Simulation summary

compound & symmetry & system & functional & remark & surface energy γ [J/m^2] \\
\hline
(101) RbCaCl3 surface & P4/mbm & 8.7 Å slab & DFT-LDA & doubtful: it includes the strain energy of another functional's geometry & 0.44 \\